Task: estimate the GGA-PBEsol result for the (312) surface of Mo (Im-3m) (stepped surface with (211) terraces, unreconstructed) (remark: not checked against measurements).
Answer: surface energy per unit area 3.38 J/m2
Measurements on Mo (Im-3m) find a mean surface energy of 1.96 J/m² (at melting point).

Task: estimate the HSE06 (partly with r²SCAN force constants) + T-matrix and Boltzmann transport result for tin replacing indium in bixbyite In2O3 (Ia-3) (1 × 10²⁰ cm⁻³ defects in the +1 charge state on S6 indium sites, excluding phonon scattering by free carriers) (remark: the same calculation in r2SCAN missed its lab check on dopants that give free carriers; the defect's scattering is probably a little low).
Answer: LTC at 300 K with the defect modelled solely by changes in interatomic force constants 12.6 W/m-K

Task: estimate the ωB97M-V//ωB97X-D3(BJ) result for gaseous RuOCl (name: chlorooxoruthenium) (remark: a ground state's spin is unsure; lacks the spin-orbit correction).
Answer: contribution of ruthenium 4d atomic orbitals to the molecular orbital that loses an electron on vertical ionization 42 %, contribution of oxygen 2p atomic orbitals to the molecular orbital that loses an electron on vertical ionization 24 %, contribution of ruthenium 5s atomic orbitals to the molecular orbital that loses an electron on vertical ionization 22 %, contribution of chlorine 3p atomic orbitals to the molecular orbital that loses an electron on vertical ionization 6 %, weight of the vertical-ionisation hole orbital outside the span of the occupied free-atom shells 5 % and rms radius of the orbital vacated by ionization without geometry relaxation 1.5 angstrom

Q: What does ωB97M-V//r²SCAN+rVV10 give for the reaction PhCOOH → C7H5O2* + H* (by O-H scission; PhCOOH = benzoic acid) on OH-terminated amorphous Al2O3 (7.2 OH nm⁻²) (1.11 nm² supercell) (remark: r2SCAN+rVV10 missed its lab check on barriers; includes a surface proton's move; one patch of a glass that a learned potential made; other bonds change too; the slab has a lower form)?
A: The energy barrier with respect to the adsorbed state is 0.32 eV.

Q: What does r²SCAN give for an O atom (bonded to 1 Ga and 2 Zn; 3.30 Å from the defect) at an O vacancy (charge 0; the missing O was bonded to 2 Ga and 1 Zn; nearest metals Ga at 1.5 Å, Ga at 1.8 Å, Ga at 3.2 Å, Zn at 3.3 Å and Zn at 3.4 Å) in amorphous InGaZnO_x (In/Ga/Zn molar ratio 1/1/2) (remark: such values missed their lab check; a learned potential made the glass; includes a lasting rearrangement of the glass)?
A: The electric quadrupole coupling constant C_Q of the O-17 nucleus is 5.98 MHz and the electric field gradient asymmetry parameter is 0.84.

Q: What does GGA-PBEsol give for interstitial B in a stack of monoclinic HfO2(001) between Ti3AlC(001) electrodes (in the electrode's outer plane at interface 1, 7.5×10¹³ per cm²) (remark: one site in one model; not checked against measurements)?
A: The formation energy at the electrode's Fermi level (against α-rhombohedral B) is -0.95 eV.

Task: estimate the r²SCAN+rVV10 result for Mn-doped monoclinic ZrO2 (P21/c) with Mn on 6.25% of cation sites and charge-compensating vacancies on 3.12% of O sites (zero external stress, random alloy modelled by one Zr30Mn2O62 SQS).
Answer: Mn effective coordination number 5.6, average length of bonds to Mn 2.163 angstrom, Zr effective coordination number 6.6, average length of bonds to Zr 2.135 angstrom, O effective coordination number 3.4 and average length of bonds to O 2.138 angstrom

Q: What does TASK give for O vacancy in the vicinity of the a-InGaZnO4/a-SiO2 interface (distance to interface 2 = 3.0 Å, in a-SiO2, Si coordination number 2) (remark: one site in one model; one charge is only metastable; not converged with the cell's size; the same calculation in HSE06 missed its lab check)?
A: The thermodynamic charge-state transition energy (+2/+1) measured from the valence band top of amorphous InGaZnO4 is 4.88 eV and the thermodynamic charge-state transition energy (+2/0) measured from the valence band top of amorphous InGaZnO4 is 3.32 eV.